compound & system & theory & remark & area-normalized energy change [meV Å⁻²] & change in the electric potential rise from the lower to the upper vacuum region [V] & shift of the HfSe2 valence band maximum relative to that of the polar layer [eV] & conduction-band offset shift Δ[Ec(HfSe2) − Ec(polar layer)] [eV] & change in the interlayer electrostatic potential offset (mean over HfSe2 atoms minus mean over polar-layer atoms) [V] \\
\hline
heterobilayer with HfSe2 on top of polar CuBiP2Se6 & √3×√3-on-1×1 stacking rotated by 30°, strain put on the polar layer, its polarization switched from pointing away from HfSe2 to pointing toward it & r2SCAN+rVV10 & not checked against measurements & -0.60 & 0.585 & -0.283 & -0.284 & 0.288 \\